First-principles data

| Crystal | Space group | System | Theory | Remark | E_f [eV] |
|---|---|---|---|---|---|
| tetragonal PdCs2H2 | I4/mmm | neutral Cs vacancy defect (Vac_Cs), relative to the pure elements, supercell of 25 atoms | optPBE-vdW | doubtful: it includes the strain energy of another functional's geometry | 1.84 |
| Co3Se4O10Cl2 | C2/m | neutral H interstitial, 38-atom cell, from the pure elements | PBEsol | - | 0.02 |
| tetragonal W3V2Ta | P4/mmm | neutral vanadium vacancy defect (Va_V), relative to the pure elements, supercell of 24 atoms | BEEF-vdW | doubtful: it includes the strain energy of another functional's geometry | 3.93 |
| monoclinic Pt2La3Si4 | C2/m | neutral Pt-on-Si antisite (Pt_Si) (next to 2 Pt and 1 Si), relative to the pure elements, supercell of 27 atoms | PET-MAD-S 1.6 (machine-learned potential) | - | 0.06 |
| tetragonal Ga4InPt3La2 | P-4m2 | neutral Ga-on-La antisite (Ga_La), relative to the pure elements, supercell of 30 atoms | HSE06 | doubtful: it includes the strain energy of another functional's geometry | 4.09 |
| monoclinic AuMgKSe2 | P2/c | neutral O in an interstitial position (O_i), relative to the pure elements, supercell of 30 atoms | MACE-MPA-0 (machine-learned potential) | - | -1.33 |
| La3Pd8Cu | Cm | neutral Pd vacancy (site 1 of 4), 36-atom cell, from the pure elements | HSE06 | doubtful: it includes the strain energy of another functional's geometry | 1.60 |
| rhombohedral ordered In0.4Ga0.6P0.6As0.4 | R3m | neutral Ga vacancy defect (Vac_Ga) (site 3 of 3), relative to the pure elements, supercell of 40 atoms | LDA | doubtful: it includes the strain energy of another functional's geometry | 4.05 |
| trigonal Al6Zn2Ni | P31m | neutral Al vacancy defect (Vac_Al) (4-fold site), relative to the pure elements, supercell of 27 atoms | r²SCAN | - | 1.14 |
| monoclinic ordered PbSe0.375Te0.625 | P2/m | neutral Se self-interstitial (Se_i), relative to the pure elements, supercell of 32 atoms | r2SCAN+rVV10 | - | 1.68 |
| monoclinic ordered Hf0.75Zr0.25S1.75Se0.25 | Pm | neutral S vacancy defect (Vac_S) (site 1 of 7), relative to the pure elements, supercell of 24 atoms | r2SCAN+D3(BJ) | - | 4.69 |
| orthorhombic In8N3As5 | Pmm2 | neutral In vacancy defect (Vac_In) (site 2 of 5), relative to the pure elements, supercell of 32 atoms | r2SCAN+D3(BJ) | - | 3.87 |